When ordered Mg<sub>0.25</sub>Zn<sub>0.75</sub>GeAs<sub>2</sub> [P1] is calculated with PET-OMat-S (machine-learned potential), the K<sub>0</sub> is 56 GPa.
When Ge2Al3GaO8 [P1] is calculated with MACE-MPA-0 (machine-learned potential), the K<sub>0</sub> is 60 GPa.
When AgCuSi [P-6m2] is calculated with GGA-PBEsol, the K<sub>0</sub> is 126 GPa.
We ran HSE on Lu3As2S [P-3m1] and found that its K<sub>0</sub> is 88 GPa.